Computed values

CoGePt (P3m1) by GGA-PBEsol (remark: without LO-TO splitting) → highest optical phonon frequency at Γ 282 cm^-1
dizirconium carbide (R-3m) by r2SCAN+rVV10 → computed band gap 0.00 eV
AlClS (P3m1), two-dimensional (2D) nanosheet, 3 layers by rev-vdW-DF2 (remark: doubtful) → ionization potential (IP) 7.90 eV
cotunnite hafnium dioxide (Pnma), Ag incorporated on the Hf sublattice (Ag_{Hf}), 12.5% Ag by HSE → computed largest gap near EF 3.487 eV, computed E_LUMO − E_HOMO 1.554 eV, net spin magnetisation per cell 1 μ_B, largest local spin magnetic moment μ_spin 0.290 μ_B [measured: HfO2 (phase not stated): band gap = 6.0 eV (gate oxide)]
As2CoLaNi(100) (I-4m2), 8.1 Å film by HISS → magnetization M 0.33 μB per atom
Mo6MnTe6 (C2/m), neutral Te-on-Mo antisite (site 2 of 3), 26-atom cell by HSE12 (remark: not the ground state) → net spin magnetisation per cell 8 μ_B, largest local spin magnetic moment μ_spin 4.630 μ_B
Co3Cu3Pt2 (Pmmm), neutral Co-on-Cu antisite defect (Co_{Cu}) (next to 4 Co, 4 Cu and 4 Pt), 32-atom cell, from the pure elements by GAM (remark: doubtful: it includes the strain energy of another functional's geometry) → formation energy E_f -0.09 eV
Fe2MnNi5Pt2 (C2/m) by HSEsol → electronic density of states near the Fermi level (within about 0.4 eV) 0.283 states/eV per atom, near-EF spin polarization -33.03 %, largest local spin magnetic moment μ_spin 3.913 μ_B
CsS2Tb (R-3m) by GGA-PBEsol → cell volume per atom 28.2 A^3/atom
Cr2N5NbTi2 (I4mm), neutral vacant Cr site (Va_{Cr}) (site 2 of 2), 50-atom cell by HSE (remark: not the ground state) → largest local spin magnetic moment μ_spin 2.593 μ_B
Bi4P4TeS3 (Pm) by BEEF-vdW (remark: doubtful: it includes the strain energy of another functional's geometry) → enthalpy of formation -0.01 eV/atom
CoHfInNi (F-43m), Pd incorporated on the Ni sublattice (Pd_{Ni}), 1 in 8 by r2SCAN+rVV10 → substitution energy -0.40 eV
SrMoF6 (R-3) by GGA-PBEsol → near-EF spin polarization 100 %, shear modulus (VRH average) 17.67 GPa, Hill Young's modulus EH 46.45 GPa, C11 66.26 GPa, C12 19.01 GPa, C13 38.58 GPa
Ir2RuTi4 (P-1) by r²SCAN → enthalpy of formation -0.85 eV/atom
C2HfN3Ti4 (C2/m) by LDA → electronic density of states near the Fermi level (within about 0.4 eV) 0.334 states/eV per atom
Au4GaHf (Cmmm) by SevenNet-l3i5 (machine-learned potential) → cell volume per atom 18.3 A^3/atom
iron distannide (Fmmm), Y incorporated on the Sn sublattice (Y_{Sn}) (site 1 of 2), 1 in 24 by GGA-PBEsol → electronic density of states near the Fermi level (within about 0.4 eV) 0.583 states/eV per atom, near-EF spin polarization -1.38 %, net spin magnetisation per cell 0.593 μ_B, largest local spin magnetic moment μ_spin 1.752 μ_B
ordered BiSbS1.5Se1.5 (Pmc21) by mBEEF → computed Eg^dir 1.312 eV
ordered Ag2Te0.5Se2.5 (I4/m) by r²SCAN → unit cell dimension a 8.867 angstrom, c-axis length 5.556 angstrom, density ρ 7.253 g/cm³, average nearest-neighbor distance 2.743 angstrom, closest atom–atom distance 2.735 angstrom
Ag2GaSc4Zn(11-20) (R-3m), 4.7 Å film by LDA (remark: doubtful: it includes the strain energy of another functional's geometry) → surface formation energy 1.44 J/m^2
rhombohedral LaGaO3 (R-3c), Cd substituting for La, 1 in 8 by r2SCAN+rVV10 (remark: doubtful) → net spin magnetisation per cell 0.923 μ_B
Ta7V6 (R-3m) by BEEF-vdW → computed band gap 0.00 eV
Ba3O6Tc(010) (C2/m), 6.0 Å film by GGA-PBEsol (remark: doubtful: the average over energy may be far from the value at the Fermi level itself, and can even change the other way) → electronic density of states near the Fermi level (within about 0.2 eV) 0.538 states/eV per atom
GeNSc3(100) (P4/mbm), 6.1 Å film by GGA-PBEsol → computed band gap 0.00 eV
AgAlSe3Zn (P1) by GGA-PBEsol → shear modulus (VRH average) 21.39 GPa, Hill Young's modulus EH 57.56 GPa, Poisson's ratio (Voigt–Reuss–Hill average) 0.345, polycrystalline P-wave velocity 4.197 km/s, polycrystalline transverse sound velocity 2.039 km/s, Debye temperature derived from elastic moduli 238.1 K
ordered ZnSn0.5Ge0.5O3 (R3), In incorporated on the Zn sublattice (In_{Zn}) (site 2 of 2), 1 in 8 by GGA-PBEsol (remark: doubtful) → substitution energy 0.72 eV
Mg5STe4 (I-4m2), (100) surface, 4.5 Å film by GGA-PBEsol (remark: doubtful: the cells may differ in a second way, such as a distortion that only some of them made, so their differences needn't come from the stated change) → electron affinity χ 3.35 eV
InGaAl3N5 (Cm), Si substituting for Al (site 2 of 3), 1 in 9 by PET-MAD-S 1.6 (machine-learned potential) → substitution energy 0.40 eV
Cs2F5Zn (P4/mmm) by SevenNet-l3i5 (machine-learned potential) → cell volume per atom 22.8 A^3/atom
ordered SrTe0.75S0.25 (Pm-3m) by GLLB-SC → average electron effective mass 0.37 m_0
Pd3Cu7 (C2/m) by GGA-PBEsol (remark: without LO-TO splitting) → highest optical phonon frequency at Γ 252 cm^-1
CaCu4Si3 (P4/mmm), neutral vacant Si site (Va_{Si}) (5-fold site), 32-atom cell, from the pure elements by GGA-PBEsol → formation energy E_f 2.08 eV